Calculated properties

| compound | symmetry | system | functional | result | lab value |
|---|---|---|---|---|---|
| KAg2PS4 | I-42m | - | r2SCAN+rVV10 | effective mass of electrons 0.27 m_e | - |
| ClNO₃Rb₂ | #160 | - | at 0 K, PBEsol | maximum clamped Pockels coefficient r^S 3.60 pm/V; maximum clamped electro-optic figure of merit n³r 12.8 pm/V; highest ratio of constant-strain n³r to relative permittivity along the field 1.96 pm/V | - |
| HgMg₂ | #62 | - | r2SCAN, from the optical spectrum | intraband plasma frequency 6.40 eV | - |
| C₃TbThW₂ | #8 | - | PET-OMat, Reuss's bound at 300 K, on a structure that the potential relaxed and DFT didn't | Reuss bulk modulus at 300 K from a machine-learning interatomic potential 158.4 GPa | - |
| ordered BiBr₀.₅Cl₂.₅ | #5 | - | r2SCAN+rVV10 | enthalpy of formation -1.13 eV/atom | - |
| Ba₂O₆PbSn | #225 | - | r²SCAN | average volume per atom 14.9 Å³ per atom | - |
| BiPdZn | #216 | - | GGA-PBEsol | e-ph-limited resistivity at 300 K, minimised over current direction 14.01 micro-ohm cm; ratio of the resistivity along the least conductive direction to that along the most conductive 1.00; Ziman resistivity ρe-ph at T = 77 K 3.02 micro-ohm cm; temperature coefficient of the phonon-limited resistivity at 300 K 0.34 % per K; Drude transport lifetime τtr at T = 300 K 8.2 fs; Drude plasma frequency ωp from PBEsol 6.53 eV | - |
| MnNi₃O₄ | #47 | - | r2SCAN+U | enthalpy of formation -1.41 eV/atom | - |
| SrZn2 | P6/mmm | - | r²SCAN | enthalpy of formation -0.25 eV/atom | - |
| Mg2PdIn2 | I4/mmm | - | r2SCAN+rVV10 | α_sol (flat surface) 17 %; quasi-static Q_LSPR (−ε1/ε2) at 633 nm 1.66; reflectivity at 633 nm 84 %; T_vis (daylight, 10 nm thick film) 19 %; variation of reflectance R with polarisation at 633 nm 0 points; median-to-maximum ratio of the plasma frequencies along the three principal axes 1 | - |
| B₈In₃Mg₆Sc | #187 | - | r²SCAN | enthalpy of formation -0.27 eV/atom | - |
| KZnSb | P63/mmc | temperature: 300 | Boltzmann equation in PET-MAD (on a structure that the potential relaxed and DFT didn't) | Tr(κL)/3 at 300 K (BTE, ML interatomic potential) 3.57 W/mK | - |
| Ba₃Cl₇Na | #173 | - | r2SCAN+rVV10 | magnetic moment per atom 0.00 μ_B/atom | - |
| B₂O₆Te | #148 | - | r2SCAN+rVV10 | wavenumber of the most intense infrared band in the 770–1250 cm⁻¹ region 1242 cm^-1; IR intensity ratio I_max(770–1250 cm⁻¹)/I_total(full spectrum) 75 %; IR intensity of the strongest mode between 770 and 1250 cm⁻¹ 6141 km/mol per formula unit; summed intensity of all IR-active modes within 770–1250 cm⁻¹ per unit volume 62.94 km/mol per Å³ | - |
| B₂NTi₂ | #166 | - | anisotropic Eliashberg theory in PBEsol | superconducting transition temperature from anisotropic Eliashberg theory 6.9 K | - |
| guyanaite (chromium oxide hydroxide) | #31 | - | r2SCAN+rVV10 | enthalpy of formation -1.98 eV/atom | Cr2O3(H2O) (phase not stated): formation enthalpy -360 kcal/mol (298 K) |